DFT results

At the r2SCAN+rVV10 level, rhenium cluster (n = 3) on a bare monoclinic-phase HfO2(-111) substrate (most favorable stacked or standing-up configuration) shows a minimum Re-Re interatomic distance in the cluster of 2.27 Å, a shortest distance to a surface O atom of 2.11 Å, a cluster net charge from Bader analysis of 0.39 e, a net Hirshfeld spin moment of the cluster of 0.9 Bohr magnetons and a cluster–support adhesion energy, E_adh (gas-phase cluster fixed in the adsorbed geometry as reference, positive for binding) of 6.51 eV.

According to r2SCAN+rVV10, a 3-atom Re cluster on Ta(110) (lowest flat-lying form) has a minimum Re-Re interatomic distance in the cluster of 2.55 Å, a shortest distance to a surface Ta atom of 2.42 Å, a cluster net charge from Bader analysis of -2.19 e, a net Hirshfeld spin moment of the cluster of 0.0 Bohr magnetons and a cluster–support adhesion energy, E_adh (gas-phase cluster fixed in the adsorbed geometry as reference, positive for binding) of 16.60 eV.